MnP-type NiSi (space group Pnma), O migration by the interstitial mechanism, path: the lowest for long-range travel along one line by RPBE (remark: not checked against measurements) -> migration barrier 0.37 eV
NH3 on the (0001) face of hydroxylated hexagonal La2O3 with 10.0 OH/nm², non-dissociative adsorption, θ = 0.83 nm⁻² by r²SCAN+rVV10 (remark: not checked against measurements; one of several forms of this termination; the surface is metastable, as it has a lower form; a bond of the surface opens) -> adsorption energy (negative if bound) -0.69 eV
copper (Cu) (space group Fm-3m), migration of a substitutional Mn impurity atom into a neighboring V_Cu, jump vector (0, 0.5, 0.5) in fractional coordinates, jump length 2.53 Å by r²SCAN + a wind-force scattering model (remark: this method missed its lab check; the functionals differ widely) -> electron-wind coefficient K, the wind's effective charge times the resistivity (negative if pushed along the electron flow) (current along the jump) -40 μΩ cm
amorphous In-Ga-Zn oxide (In:Ga:Zn = 2:1:2), In atom (bonded to 6 O; 3.40 Å from the defect) at interstitial H (charge +1; as a hydroxyl; nearest metals Zn at 2.5 Å, Zn at 2.6 Å, In at 2.8 Å, Zn at 2.9 Å and Zn at 3.0 Å) by LAK on r²SCAN geometries (remark: such values missed their lab check, which had only other elements; a learned potential made the glass) -> quadrupole coupling C_Q of ¹¹⁵In -161 MHz
pair of neutral Ar and Te atoms in vacuum, head-on approach along the lowest potential curve found, at the stated c.m. energy by scalar-relativistic LDA (remark: not checked against measurements) -> distance of closest approach (at 1 eV) 2.265 Å, distance of closest approach (at 3 eV) 1.983 Å, distance of closest approach (at 10 eV) 1.701 Å, distance of closest approach (at 30 eV) 1.438 Å, distance of closest approach (at 100 eV) 1.134 Å, distance of closest approach (at 300 eV) 0.849 Å
an isolated pair of neutral As atoms, lowest electronic state found, head-on collision, by centre-of-mass energy by scalar-relativistic CCSD(T) (remark: not checked against measurements) -> distance of closest approach (at 1 eV) 1.673 Å, distance of closest approach (at 3 eV) 1.616 Å, distance of closest approach (at 10 eV) 1.483 Å, distance of closest approach (at 30 eV) 1.291 Å, distance of closest approach (at 100 eV) 1.031 Å, distance of closest approach (at 300 eV) 0.809 Å
amorphous InGaZnO4, O atom (bonded to 4 Zn; 3.79 Å from the defect) at an O vacancy holding one H (charge +1; as H on metal; the missing O was bonded to 2 In and 2 Zn; nearest metals In at 2.0 Å, Zn at 2.2 Å, Zn at 2.2 Å, In at 2.6 Å and Zn at 3.2 Å) by r²SCAN (remark: such values missed their lab check; a learned potential made the glass) -> quadrupole coupling C_Q of ¹⁷O 3.27 MHz, field-gradient asymmetry η 0.44
diamond cubic Si (space group Fd-3m), Ga migration by the vacancy mechanism, path: the lowest for long-range travel, on Si's site, paired with a vacancy of Si, charge -1 by HSE (remark: the same calculation in r2SCAN missed its lab check) -> migration volume (positive if pressure raises the barrier) -14.0 Å³, slope of the migration barrier with tensile biaxial strain in the (001) plane (minimum over orientations) 106 meV/%, slope of the migration barrier with tensile biaxial strain in the (001) plane (maximum over orientations) 111 meV/%, slope of the migration barrier with tensile strain under uniaxial stress along [110] (minimum over orientations) -18 meV/%, slope of the migration barrier with tensile strain under uniaxial stress along [110] (maximum over orientations) 122 meV/%